Calculated properties

DFT (r2SCAN) gives a (100) thin film of Pd4AgSn (about 8 Å thick (on the ordered crystal's own axes), with Cu for the outermost Pd) a vacuum work function of 4.33 eV.

TM predicts that a (001) thin film of Cu2Al (about 8 Å thick ({0001} on the underlying hexagonal axes), with Ti for the outermost Al) has a vacuum work function of 4.60 eV.

optB88-vdW predicts that a (110)-oriented surface of full-Heusler VRu2Ga (8.4 Å film) has a vacuum work function of 4.90 eV.

DFT (r2SCAN) gives the (100) surface of Ba2SrAg (space group Pnma) (12.7 Å film) a vacuum work function of 2.40 eV.

DFT (r2SCAN) gives a (10-10)-oriented surface of Nb2CuZn3 (space group P6_3/mmc) (8.7 Å film) a vacuum work function of 3.83 eV.

DFT (PBEsol) predicts that a (110)-oriented surface of CoPt4Pd (space group P4/mmm) (5.8 Å film) has a vacuum work function of 5.48 eV.

DFT (PBEsol) gives a (100)-oriented surface of Sr2Ti2Bi2OF2 (space group I4/mmm) (6.1 Å film) a vacuum work function of 2.99 eV.

DFT (r2SCAN) predicts that a (110)-oriented surface of Pt3CuAl2 (space group P4/mmm) (8.0 Å film) has a vacuum work function of 4.97 eV.

vdW-DF2 gives a (110)-oriented surface of Ta6Ru5Rh (space group C2/m) (8.1 Å film) a vacuum work function of 4.04 eV.

rMS-RPBEl gives a (10-10)-oriented surface of Ru4Pt (space group P6_3/mmc) (9.4 Å film) a vacuum work function of 4.81 eV.

r2SCAN+SOC predicts that the (001) surface of PtCu2 (space group I41/amd) (16.7 Å film) has a vacuum work function of 5.25 eV.

DFT-LDA gives a (001) thin film of ScAs (about 14 Å thick) a vacuum work function of 4.57 eV.

DFT (r2SCAN) gives the (10-11) surface of Ti2V2W3 (space group R-3m) (3.7 Å film) a vacuum work function of 3.60 eV.

hybrid DFT (HSE06) gives a (11-20)-oriented surface of SrPdP (space group P-6m2) (6.1 Å film) a vacuum work function of 3.07 eV.

DFT (r2SCAN) predicts that a (311) thin film of NiSi2 (about 15 Å thick, with Sn for the outermost Si) has a vacuum work function of 4.40 eV.

hybrid DFT (HSE06) gives a (110) thin film of Sn3AsTe2 (about 12 Å thick (on the ordered crystal's own axes), with Ti for the outermost Sn) a vacuum work function of 4.33 eV.

DFT (PBEsol) predicts that a (11-20)-oriented surface of Y3GeTe2 (space group P-3m1) (8.5 Å film) has a vacuum work function of 3.49 eV.

DFT (r2SCAN) predicts that the (100) surface of ε-Ag3Sn (space group Pmmn) (9.6 Å film) (remark: doubtful) has a vacuum work function of 4.49 eV.

rVV10 gives an isolated sheet of V2CrS6 (space group C2/m) (1 layer) a vacuum work function of 5.72 eV.

GAM predicts that the (100) surface of AuCu3In (space group Imma) (8.2 Å film) has a vacuum work function of 4.32 eV.

DFT (PBEsol) gives a (110)-oriented surface of ordered Ta0.1Nb0.9 (space group P4/mmm) (4.6 Å film) a vacuum work function of 4.51 eV.

DFT (r2SCAN) gives a (010)-oriented surface of Ba3SnCl2 (space group Immm) (9.9 Å film) a vacuum work function of 2.16 eV.

hybrid DFT (HSE06) predicts that a sheet of NbMn2S6 (remark: doubtful) has a vacuum work function of 5.69 eV.

WC gives a (010)-oriented surface of Hf2S3 (space group C2/m) (21.2 Å film) a vacuum work function of 3.97 eV.